- ordered Al0.75Ga0.25N (P-43m, no. 215): RPA@r2SCAN ΔH_mix relative to AlN (F-43m) and GaN (F-43m) -0.156 meV atom⁻¹
- CuAu-ordered Al0.5Ga0.5N: MS0 ΔH_mix relative to AlN (F-43m) and GaN (F-43m) -1.960 meV atom⁻¹